DFT results

Q: What does RPBE//r²SCAN+rVV10 give for the reaction Sn(NH2)4* → Sn vacancy + Sn(NH2)4(g) at a top Sn atom (originally bonded to 6 F) on SnF<sub>4</sub>(001) slab (cell area 1.65 nm²) (remark: not checked against measurements; a state may be metastable)?
A: The desorption energy of the etching product is 3.18 eV.

Q: What does r²SCAN ΔSCF on r²SCAN+rVV10 geometries give for a Br atom (bonded to Si and Co of the surface) of reacted TiBr4 (split into Br3Ti (on Co and Si) and Br (on Co and Si)) on clean CoSi<sub>2</sub>(111) surface with Si–Co–Si trilayer termination (adsorbed at a surface density of 0.91 × 10¹⁴ per cm²) (remark: its lab check passed, but had no case like this; other products may be lower)?
A: The Br 3d5/2 binding energy (referenced to the Fermi level, calibrated to one measured line) is 69.14 eV.

Task: estimate the r²SCAN+rVV10//rev-vdW-DF2 result for SiH2Cl adsorbed on Ru/Si-terminated CsCl-type RuSi(110) precovered with 2.1 tmm per nm² (0.97 nm² cell, tmm: trimethylenemethane) (remark: the same calculation in rev-vdW-DF2 missed its lab check on clean surfaces).
Answer: formation energy taking SiH<sub>4</sub>(g), HCl(g) and H<sub>2</sub>(g) as reference states -2.57 eV and adsorption energy penalty vs. the clean surface (positive = weaker binding) -0.19 eV

Q: What does PBEsol ΔSCF on HSE06 geometries give for a Si atom (bonded to 3 Si at 2.33 to 2.36 Å; 2.2 Å from the defect's centre; 2.9 Å into the Si from the interface) at a Si vacancy (charge -1; spin moment 1 μB; 2.9 Å into the Si from the interface) in a stack of SiO<sub>2</sub>/Si(110) stack (remark: atoms' shifts narrowly missed their lab check; one small model of the interface; the mean of any spin-split line; the frozen core made Si's shifts 12% too large in test molecules)?
A: The Si 2p BE shift (zero at the mean line inside defect-free Si) is -0.93 eV.